DFT results

1. orthorhombic AuBiOS (Cmme), neutral antisite bismuth on the sulfur sublattice (BiS), 32-atom cell: PBEsol electronic DOS in a window of about ±0.4 eV centered on the Fermi energy 0.160 states/eV per atom
2. orthorhombic divanadium pentoxide (Fdd2), neutral oxygen vacancy (Vac_O) (site 3 of 3), 28-atom cell: DD-PBE0 theoretical HOMO-LUMO gap 3.313 eV, cell spin magnetic moment 2 μB, largest local magnetic moment (spin contribution) 0.994 μB
3. rhombohedral B2KO6Sb (R-3), phosphorus replacing antimony (PSb), 1 in 4: HSE06 (remark: doubtful: two programs disagree under PBEsol) substitution energy E_sub -0.72 eV
4. hexagonal C2GeNb4Sb (P-6m2): PBEsol formation energy per atom -0.56 eV per atom
5. triclinic Al2Ga2NP3 (P1), neutral gallium vacancy (VGa) (next to 1 N), 32-atom cell, from the pure elements: HSE06 (remark: doubtful: it includes the strain energy of another functional's geometry) E_f 3.85 eV
6. SrMnTeO6 (P312), (11-20) surface, 7.6 Å film: PBEsol total magnetic moment per atom 0.33 μ_B/atom
7. tetragonal AsTe3Y4 (I4/mmm): PET-OMat-S (machine-learned potential) (remark: without LO-TO splitting) highest optical phonon frequency at Γ 212 cm-1
8. tetragonal ordered Ta3W0.5Mo0.5 (I4/mmm), (100) face, 4.6 Å film: r²SCAN mean nearest-neighbor separation 2.642 Å, slab thickness d between the centres of the outermost atoms 2.167 Å, closest atom–atom distance 2.623 Å
9. cubic AlRuTaV (F-43m), neutral antisite vanadium on the ruthenium sublattice, 32-atom cell: HSE06 (remark: doubtful) theoretical largest spacing between adjacent energy levels near the Fermi level 0.771 eV, theoretical HOMO-LUMO gap 0.771 eV, cell spin magnetic moment 21 μB, largest local magnetic moment (spin contribution) 2.433 μB
10. hexagonal CuKS (P63/mmc), neutral potassium vacancy (VK), 24-atom cell: LDA (remark: doubtful) cell spin magnetic moment 0.002 μB, largest local magnetic moment (spin contribution) 0.000 μB
11. orthorhombic Al6Ni5Pt (Pmmm), neutral nickel vacancy (VNi) (site 3 of 3), 24-atom cell, from the pure elements: optB86b-vdW (remark: doubtful: it includes the strain energy of another functional's geometry) E_f 1.00 eV
12. monoclinic Ca2PtSrY (P2/m), tungsten replacing strontium (WSr), 1 in 6: r²SCAN (remark: doubtful: it includes the strain energy of another functional's geometry) substitution energy E_sub 4.66 eV
13. rhombohedral Al4Pt2Ti (R-3m): PBEsol V/N 15.6 Å^3/atom
14. orthorhombic Al2GaN5Sc2 (Imm2), neutral aluminum vacancy (VAl) (site 2 of 2), 50-atom cell: PBEsol cell spin magnetic moment 3 μB, largest local magnetic moment (spin contribution) 0.570 μB
15. tetragonal GeNi9Sb2 (P4/mmm), platinum replacing nickel (PtNi) (site 4 of 4), 11.1% Pt: r²SCAN electronic DOS in a window of about ±0.4 eV centered on the Fermi energy 0.677 states/eV per atom
16. HP3-silicon(IV) sulfide, bismuth replacing silicon (BiSi), 1 in 16: r²SCAN+D4 cell spin magnetic moment 1 μB, largest local magnetic moment (spin contribution) 0.137 μB
17. tetragonal GeTiY (I4/mmm), (100) face, 8.0 Å film: HSE12 electron work function 3.45 eV
18. triclinic CdPbSnTe3 (P1), neutral antisite lead on the tellurium sublattice (PbTe) (next to 3 Cd, 2 Pb and 1 Sn), 36-atom cell, from the pure elements: PBEsol E_f 1.47 eV
19. GeBi2Te4 (R-3m), Nb substituting for Bi, 1 in 8: PBEsol+DMFT maximum long-time d-shell magnetic moment in the paramagnetic phase 1.912 μB, largest equal-time local magnetic moment of any d shell 2.401 μB
20. CaNb6Sn6 (P6/mmm), Ga substituting for Sn (site 1 of 3), 1 in 12: r²SCAN+SOC electronic DOS in a window of about ±0.4 eV centered on the Fermi energy 0.535 states/eV per atom
21. tetragonal Al4Ni3Ru (P4/mmm), copper replacing nickel (CuNi) (next to 8 Al and 6 Ni), 1 in 12: PBEsol electronic DOS in a window of about ±0.4 eV centered on the Fermi energy 0.451 states/eV per atom
22. tetragonal Sn2YZn (P4/nmm): r²SCAN unit-cell edge length a 4.336 Å, unit cell dimension c 9.893 Å, ρ 6.995 g cm⁻³, mean nearest-neighbor separation 2.947 Å, closest atom–atom distance 2.787 Å
23. monoclinic AgGa2Pd8 (C2/m), (110) face, 3.8 Å film: HSE06 theoretical band-gap energy 0.00 eV
24. GdAu2In (Fm-3m): r²SCAN electronic DOS in a window of about ±0.2 eV centered on the Fermi energy 0.386 states/eV per atom, mean magnitude of the group velocity on the Fermi surface 8.948 10⁵ m/s, spin polarization near E_F -21.74 %, largest local magnetic moment (spin contribution) 6.825 μB